a-InGaZnO4 (low density, 4.75 g/cc), Zn atom (bonded to 5 O; 2.47 Å from the defect) at interstitial H (charge -1; as a hydroxyl; nearest metals Ga at 2.5 Å, Zn at 2.5 Å, Ga at 2.9 Å, Zn at 2.9 Å and Zn at 3.2 Å) | HSE06 on r2SCAN geometries (remark: such values missed their lab check; a learned potential made the glass; metals trap two of the electrons, and in HSE06 such forms are almost never as stable as charge +1; includes a lasting rearrangement of the glass) | quadrupole coupling C_Q of ⁶⁷Zn: -17.8 MHz